Compound  Symmetry  Method  Result
SrNi3Sn2  P63/mmc  r²SCAN  color coordinate L* 73; CIELAB a* 2; CIE 1976 b* coordinate 7; chroma (C*<sub>ab</sub>) 7
Ta<sub>2</sub>Nb<sub>3</sub>Ru<sub>2</sub>  C2/m  r²SCAN  magnitude of the Ru quadrupole coupling constant 50.7 MHz; position of the highest-frequency peak in the ruthenium NQR spectrum 14.5 MHz